First-principles data

Within r2SCAN+rVV10 and r2SCAN, HgZn2Se3 [Cc, No. 9] is found to have a maximum longitudinal piezoelectric coefficient e_33* of 0.25 C m⁻², a maximum longitudinal piezoelectric strain coefficient of 3.7 pC/N, a maximum shear piezoelectric coefficient d of 6.8 pC/N, a hydrostatic d coefficient magnitude of 0.6 pC/N, a maximum g_33 over all directions of 32.0 mV m/N and a maximum thickness-mode electromechanical coupling coefficient k_t² of 0.5 %.

Zr2Pd2GaSb [I-42d] was studied in r2SCAN, where its maximum longitudinal piezoelectric coefficient e_33* equals 0.33 C m⁻², its maximum longitudinal piezoelectric strain coefficient equals 2.4 pC/N, its maximum shear piezoelectric coefficient d equals 4.5 pC/N, its hydrostatic d coefficient magnitude equals 0.0 pC/N, its maximum g_33 over all directions equals 12.0 mV m/N and its maximum thickness-mode electromechanical coupling coefficient k_t² equals 0.2 %.